Computed values

CsTaAs2O8 (C2/m, #12), under biaxial strain of -0.5% in the (010) plane | r²SCAN | theoretical direct band gap: 3.598 eV
Cr2Ga2SeS5 (Cm, #8), ferromagnetic (001) planes stacked antiferromagnetically | rev-vdW-DF2 | theoretical band gap: 0.9 eV
Mn8Sn (I4/mmm, #139), ε_[001] = +1%, uniaxial | HSE | near-Fermi-level density of states (DOS, window half-width ≈ 0.2 eV): 0.469 states/eV per atom | E(ε) − E(0): 0.748 meV/atom | uniaxial stress (tension positive): 2.172 GPa
C8H8Br4 (P21/c), at 0.5 GPa | r2SCAN+SOC (remark: doubtful) | me*: 2.29 m₀
NbPtAl (P-62m, #189) | PET-OMAD-S (machine-learned potential) | isotropic shear modulus μ (Hill approximation): 66.34 GPa | VRH Young's modulus: 178.0 GPa | second-order elastic constant C11: 272.3 GPa | second-order elastic constant C12: 166.7 GPa | second-order elastic constant C13: 147.1 GPa | second-order elastic constant C33: 228.8 GPa
θ-TaN (P-6m2), -2.4% biaxial strain in the (10-10) plane | DFT-LDA | near-Fermi-level density of states (DOS, window half-width ≈ 0.2 eV): 0.048 states/eV per atom | E(ε) − E(0): 34.03 meV/atom | ⟨σ∥⟩ (tension positive): -22.66 GPa
GdAgSe2 (I41md, #109) | HSE12 | theoretical band gap: 1.7 eV
Cd8SeTe7 (Pmm2, #25) | MACE-MPA-0 (machine-learned potential) | ΔEf: -0.5 eV atom⁻¹
LiAgBi2Se4 (P2/m, #10) | PET-OMat-S (machine-learned potential) | incompressibility: 47 GPa
Pb2Sn2MgCdS6 (C2, #5), using the Pb2Sn2MgCdSe6 cell parameters | r²SCAN | average distance from each atom to its closest neighbor: 2.758 angstrom | average nearest-neighbor distance at the 6-coordinate S site: 2.994 angstrom
NbIrCo2 (Amm2, #38), ε_[010] = +2%, uniaxial | r²SCAN | V/N: 13 Å^3/atom
In4Ga2P3As3 (P-4m2, #115) | r²SCAN | second-order elastic constant C13: 51.15 GPa | second-order elastic constant C33: 103.3 GPa | second-order elastic constant C44: 46.59 GPa | Voigt-Reuss-Hill Poisson ratio ν_VRH: 0.271 | Vickers hardness (empirical model): 5.533 GPa | speed of sound (longitudinal, polycrystalline): 4.805 km s⁻¹
Sr6ZnIn (Cmmm) | DFT-LDA | near-Fermi-level density of states (DOS, window half-width ≈ 0.2 eV): 0.763 states/eV per atom
MoCo7 (P-6m2) | GGA-PBEsol | ΔEf: 0.0 eV atom⁻¹
Mo5Ni2 (C2/m, #12), under 9 GPa pressure | HSE | theoretical band gap: 0.0 eV
Ti2S3Te (P3m1, #156), under 4 GPa pressure | r2SCAN+D3(BJ) | near-Fermi-level density of states (DOS, window half-width ≈ 0.2 eV): 0.312 states/eV per atom